Simulation summary

r²SCAN predicts that Mg<sub>2</sub>Zn<sub>2</sub>S<sub>3</sub>Se (P3m1) (remark: without LO-TO splitting) has a highest Γ-point phonon frequency of 390 cm-1.

HSE06 gives HfFeCoGa (F-43m) a V/N of 13.2 Å3/atom.

HSE06 predicts that MgZr2In (Fm-3m) (remark: doubtful: it includes the strain energy of another functional's geometry) has a ΔH<sub>f</sub> of -0.15 eV/atom.

PBEsol gives Cu<sub>2</sub>CdGeTeSSe<sub>2</sub> (Cm) a bulk modulus K of 65 GPa.

PBEsol predicts that LaFeF<sub>6</sub> (Fm-3m) ((110) biaxial strain, ε = +1.6%) has a net spin moment of 0.62 μB per atom.

PET-MAD-S 1.6 (machine-learned potential) predicts that In<sub>3</sub>P<sub>2</sub>As (P-3m1) (-0.5% strain applied along the [0001] axis) has a V/N of 21.4 Å3/atom.

OFR2 gives CaAg<sub>2</sub>Se<sub>2</sub> (P-3m1) a V/N of 22.4 Å3/atom.

r²SCAN+rVV10 gives KZrAsO5 (C2/c) a V/N of 14.4 Å3/atom.

rev-vdW-DF2 predicts that bismuth sulfide (R-3c) has a frequency of the lowest Γ-point optical mode (negative values denote imaginary frequencies) of 41.77 cm-1.

SCAN gives Ba<sub>2</sub>Ca<sub>2</sub>P<sub>2</sub>O (I4/mmm) a CBM effective mass of 0.26 m_0.

rVV10 gives HfSn<sub>2</sub>Se<sub>5</sub>Te (Cm) a density of states N(E) averaged over approximately E<sub>F</sub> ± 0.2 eV of 0.304 states/eV per atom, a Voigt–Reuss–Hill shear modulus of 12.43 GPa, a polycrystalline Young's modulus (Hill) of 32.89 GPa and a polycrystalline Poisson's ratio ν (Hill average) of 0.323.

HSE06 predicts that LaTiNO<sub>2</sub> (I2<sub>1</sub>2<sub>1</sub>2<sub>1</sub>) has a computed band gap E<sub>g</sub> of 2.29 eV.